{"formula": "YMgScSe4", "sg": "Imma", "case": "(110) surface, ending in half a plane of Mg over Se", "xc": "r2SCAN+rVV10", "avg. surface energy γ_s [J/m^2]": 0.61, "height of occupied surface states above the valence-band maximum (VBM) [eV]": 0.25, "mean surface stress (f_xx + f_yy)/2 (tension positive) [N/m]": 0.7}
{"formula": "Pr3Ag4Sn4", "sg": "Immm", "case": "(001) surface, ending in half a plane of Pr over 2 Ag and, on the other side, ending in half a plane of Pr over PrSn2", "xc": "r2SCAN meta-GGA", "avg. surface energy γ_s [J/m^2]": 1.10, "mean surface stress (f_xx + f_yy)/2 (tension positive) [N/m]": 0.4}
{"formula": "YScO3", "sg": "Ibca", "case": "(011) surface, ending in O over YO and, on the other side, ending in Y2Sc2O6 over O", "xc": "r2SCAN meta-GGA", "avg. surface energy γ_s [J/m^2]": 1.32, "height of occupied surface states above the valence-band maximum (VBM) [eV]": 0.28, "lowest empty surface level below the bottom of the conduction band [eV]": 0.62, "mean surface stress (f_xx + f_yy)/2 (tension positive) [N/m]": 0.5}
{"formula": "ScMgGa2", "sg": "P4/mmm", "case": "(100) surface, ending in ScGa over MgGa and, on the other side, ending in MgGa over ScGa", "xc": "r2SCAN meta-GGA", "avg. surface energy γ_s [J/m^2]": 1.12, "mean surface stress (f_xx + f_yy)/2 (tension positive) [N/m]": 1.9}
{"formula": "(101̄1)-oriented Sc₃AlO₆ surface", "sg": "R3̄", "case": "outermost layer a half layer of Sc, subsurface O and O and, on the other side, outermost layer a half layer of Sc, subsurface O and ScO₂", "xc": "r2SCAN meta-GGA", "avg. surface energy γ_s [J/m^2]": 1.68, "height of occupied surface states above the valence-band maximum (VBM) [eV]": 0.81, "lowest empty surface level below the bottom of the conduction band [eV]": 0.50, "mean surface stress (f_xx + f_yy)/2 (tension positive) [N/m]": 1.7}
{"formula": "(100)-oriented Co₃ZnC surface", "sg": "Pm3̄m", "case": "outermost layer CoZn, subsurface Co₂C and, on the other side, outermost layer Co₂C, subsurface CoZn", "xc": "r2SCAN meta-GGA", "avg. surface energy γ_s [J/m^2]": 1.88, "mean surface stress (f_xx + f_yy)/2 (tension positive) [N/m]": 2.2}
{"formula": "LaMg2", "sg": "P63/mmc", "case": "(10-11) surface, ending in half a plane of Mg over Mg and, on the other side, ending in half a plane of Mg over La", "xc": "r2SCAN meta-GGA", "avg. surface energy γ_s [J/m^2]": 0.88, "mean surface stress (f_xx + f_yy)/2 (tension positive) [N/m]": 0.6}
{"formula": "(001)-oriented Sr₄AlNbO₈ surface", "sg": "P2₁/c", "case": "outermost layer AlO, subsurface O and, on the other side, outermost layer Sr, subsurface O", "xc": "r2SCAN meta-GGA", "avg. surface energy γ_s [J/m^2]": 1.09, "mean surface stress (f_xx + f_yy)/2 (tension positive) [N/m]": 0.4}
{"formula": "(100)-oriented SrMo₆Se₄S₄ surface", "sg": "P1", "case": "outermost layer a half layer of Sr, subsurface Se and, on the other side, outermost layer a half layer of Sr, subsurface S", "xc": "r2SCAN meta-GGA", "avg. surface energy γ_s [J/m^2]": 0.54, "mean surface stress (f_xx + f_yy)/2 (tension positive) [N/m]": -0.6}
{"formula": "Cu2SiTe3", "sg": "Cc", "case": "(021) surface, ending in Cu over Te, Cu, Te and Cu and, on the other side, ending in Te over Cu, Te and Si", "xc": "r2SCAN+rVV10", "avg. surface energy γ_s [J/m^2]": 0.58, "mean surface stress (f_xx + f_yy)/2 (tension positive) [N/m]": -0.2}
{"formula": "Zr5Ga2C3", "sg": "R-3m", "case": "(0001) surface, ending in Zr over C and, on the other side, ending in Ga over Zr and C", "xc": "r2SCAN meta-GGA", "avg. surface energy γ_s [J/m^2]": 2.00, "mean surface stress (f_xx + f_yy)/2 (tension positive) [N/m]": 1.7}
{"formula": "MgZn7O8", "sg": "P3m1", "case": "(10-10) surface, ending in Zn2O2 over Zn2O2 and Zn2O2 and, on the other side, ending in MgZnO2 over Zn2O2", "xc": "r2SCAN meta-GGA", "avg. surface energy γ_s [J/m^2]": 1.19, "height of occupied surface states above the valence-band maximum (VBM) [eV]": 0.46, "mean surface stress (f_xx + f_yy)/2 (tension positive) [N/m]": -1.3}
{"formula": "(011)-oriented ordered Hf₁.₅Ti₀.₅Sb surface", "sg": "Immm", "case": "outermost layer a half layer of Sb, subsurface Ti and, on the other side, outermost layer a half layer of Sb, subsurface Hf", "xc": "r2SCAN meta-GGA", "avg. surface energy γ_s [J/m^2]": 1.60, "mean surface stress (f_xx + f_yy)/2 (tension positive) [N/m]": 2.3}
{"formula": "SrCu2(BO3)2", "sg": "I-42m", "case": "(101) surface, ending in CuO2 over O and, on the other side, ending in O over Cu", "xc": "r2SCAN meta-GGA", "avg. surface energy γ_s [J/m^2]": 0.54, "height of occupied surface states above the valence-band maximum (VBM) [eV]": 0.17, "lowest empty surface level below the bottom of the conduction band [eV]": 0.44, "mean surface stress (f_xx + f_yy)/2 (tension positive) [N/m]": 0.0}
{"formula": "Cd4Te3S", "sg": "Pmm2", "case": "(010) surface, ending in CdTe over CdTe and CdS and, on the other side, ending in CdTe over CdS", "xc": "r2SCAN+rVV10", "avg. surface energy γ_s [J/m^2]": 0.38, "mean surface stress (f_xx + f_yy)/2 (tension positive) [N/m]": 0.5}
{"formula": "(211̄)-oriented GdY₁₅O₂₄ surface", "sg": "C2", "case": "outermost layer 3 O, subsurface 3 O, 3 O, 3 O and GdY₅ and, on the other side, outermost layer 3 O, subsurface 3 O, 3 O, 3 O and 6 Y", "xc": "r2SCAN meta-GGA", "avg. surface energy γ_s [J/m^2]": 1.07, "height of occupied surface states above the valence-band maximum (VBM) [eV]": 0.48, "lowest empty surface level below the bottom of the conduction band [eV]": 0.47, "mean surface stress (f_xx + f_yy)/2 (tension positive) [N/m]": 0.8}
{"formula": "(001)-oriented BaPtSn₃ surface", "sg": "I4mm", "case": "outermost layer a half layer of Ba, subsurface Sn and, on the other side, outermost layer a half layer of Ba, subsurface Pt", "xc": "r2SCAN meta-GGA", "avg. surface energy γ_s [J/m^2]": 0.84, "mean surface stress (f_xx + f_yy)/2 (tension positive) [N/m]": -0.1}
{"formula": "(100)-oriented Ta₄Nb₅In surface", "sg": "P4/mmm", "case": "outermost layer Ta₄In, subsurface 5 Nb and, on the other side, outermost layer 5 Nb, subsurface Ta₄In", "xc": "r2SCAN meta-GGA", "avg. surface energy γ_s [J/m^2]": 2.44, "mean surface stress (f_xx + f_yy)/2 (tension positive) [N/m]": 1.4}
{"formula": "(112̄)-oriented La₅Ti₂O₁₂ surface", "sg": "C2/m", "case": "outermost layer TiO₄, subsurface O and 5 La and, on the other side, outermost layer O, subsurface O", "xc": "r2SCAN meta-GGA", "avg. surface energy γ_s [J/m^2]": 0.57, "mean surface stress (f_xx + f_yy)/2 (tension positive) [N/m]": 0.3}
{"formula": "(201̄)-oriented Sc₂Cr₄Al₃C₃ surface", "sg": "C2/c", "case": "outermost layer Cr, subsurface C and Cr and, on the other side, outermost layer Cr, subsurface C and Sc", "xc": "r2SCAN meta-GGA", "avg. surface energy γ_s [J/m^2]": 2.31, "mean surface stress (f_xx + f_yy)/2 (tension positive) [N/m]": 0.5}
{"formula": "(100)-oriented Y₃Ru₄Ge₁₃ surface", "sg": "Pm3̄n", "case": "outermost layer Y₂Ge₅, subsurface 2 Ge and, on the other side, outermost layer 2 Ge, subsurface 2 Ge and YRu₄", "xc": "r2SCAN meta-GGA", "avg. surface energy γ_s [J/m^2]": 1.25, "mean surface stress (f_xx + f_yy)/2 (tension positive) [N/m]": 0.9}
{"formula": "(112̄1)-oriented Pr₂Zn₆Ge₃ surface", "sg": "P6̄2m", "case": "outermost layer a half layer of Zn, subsurface 4 Zn and, on the other side, outermost layer a half layer of Zn, subsurface Ge", "xc": "r2SCAN meta-GGA", "avg. surface energy γ_s [J/m^2]": 1.07, "mean surface stress (f_xx + f_yy)/2 (tension positive) [N/m]": 1.2}
{"formula": "(111)-oriented FeSi-type AuBe surface", "case": "outermost layer 3 Be, subsurface 3 Au and, on the other side, outermost layer Au, subsurface Be", "xc": "r2SCAN meta-GGA", "avg. surface energy γ_s [J/m^2]": 1.24, "mean surface stress (f_xx + f_yy)/2 (tension positive) [N/m]": 0.5}
{"formula": "(111)-oriented ordered W₀.₇₅Mo₀.₂₅ surface", "sg": "Fm3̄m", "case": "outermost layer Mo, subsurface W and, on the other side, outermost layer W, subsurface W and W", "xc": "r2SCAN meta-GGA", "avg. surface energy γ_s [J/m^2]": 3.63, "mean surface stress (f_xx + f_yy)/2 (tension positive) [N/m]": 2.2}
{"formula": "(100)-oriented V₃Mn₂Ru surface", "sg": "P4/mmm", "case": "outermost layer Mn₂Ru, subsurface 3 V and, on the other side, outermost layer 3 V, subsurface Mn₂Ru", "xc": "r2SCAN meta-GGA", "avg. surface energy γ_s [J/m^2]": 2.45, "mean surface stress (f_xx + f_yy)/2 (tension positive) [N/m]": 1.7}
{"formula": "(001)-oriented Y₃CuO₆ surface", "sg": "P1̄", "case": "outermost layer a half layer of O, subsurface Cu and, on the other side, outermost layer a half layer of O, subsurface O and Y", "xc": "r2SCAN meta-GGA", "avg. surface energy γ_s [J/m^2]": 1.46, "mean surface stress (f_xx + f_yy)/2 (tension positive) [N/m]": -1.2}
{"formula": "(010)-oriented Ca₅In₂N₄ surface", "sg": "Cmce", "case": "outermost layer N, subsurface Ca and, on the other side, outermost layer Ca, subsurface InN", "xc": "r2SCAN meta-GGA", "avg. surface energy γ_s [J/m^2]": 1.04, "mean surface stress (f_xx + f_yy)/2 (tension positive) [N/m]": 0.8}
{"formula": "(011̄)-oriented AgV₂(P₂O₇)₂ surface", "sg": "P1̄", "case": "outermost layer O, subsurface Ag, P and O and, on the other side, outermost layer O, subsurface P and O", "xc": "r2SCAN meta-GGA", "avg. surface energy γ_s [J/m^2]": 0.73, "mean surface stress (f_xx + f_yy)/2 (tension positive) [N/m]": 0.3}
{"formula": "(101)-oriented NiIrO₄ surface", "sg": "I4₁md", "case": "outermost layer a half layer of Ni, subsurface O", "xc": "r2SCAN meta-GGA", "avg. surface energy γ_s [J/m^2]": 1.62, "mean surface stress (f_xx + f_yy)/2 (tension positive) [N/m]": -0.5}
{"formula": "(101̄1)-oriented Sc₅Hf₃N₈ surface", "sg": "R3̄m", "case": "outermost layer a half layer of Sc₂Hf₂, subsurface 4 N", "xc": "r2SCAN meta-GGA", "avg. surface energy γ_s [J/m^2]": 3.32, "mean surface stress (f_xx + f_yy)/2 (tension positive) [N/m]": -0.4}
{"formula": "(101̄1)-oriented TiMo₂AlC₂ MAX phase surface", "case": "outermost layer Al (out of AlC), subsurface Mo, Mo, C (out of AlC), Ti, C, AlC and Mo and, on the other side, outermost layer Mo, subsurface C, Al (out of AlC), Mo, Ti, Mo, C (out of AlC) and C", "xc": "r2SCAN meta-GGA", "avg. surface energy γ_s [J/m^2]": 2.26, "mean surface stress (f_xx + f_yy)/2 (tension positive) [N/m]": 2.5}
{"formula": "(011̄2)-oriented Ca₂MnPt₃ surface", "sg": "R3̄m", "case": "outermost layer a half layer of Ca, subsurface 2 Pt and, on the other side, outermost layer a half layer of Ca, subsurface MnPt", "xc": "r2SCAN meta-GGA", "avg. surface energy γ_s [J/m^2]": 1.31, "mean surface stress (f_xx + f_yy)/2 (tension positive) [N/m]": 1.1}